Computed values

compound; symmetry; theory; remark; result; lab value
AuP3O8; #12; PBEsol; -; "static refractive index n(0) averaged over directions 1.724; threshold energy for strong absorption (10 per micrometer) 5.788 eV"; -
CuAu-ordered GaP0.5As0.5; #115; PBEsol; doubtful; static refractive index n(0) averaged over directions 3.497; -
ZnSiO3; #72; AM05; -; static refractive index n(0) averaged over directions 1.631; ZnSiO3 (amorphous): refractive index 1.65 (at 589 nm)
Mg2BeTe3; #36; PBEsol; -; static refractive index n(0) averaged over directions 2.512; -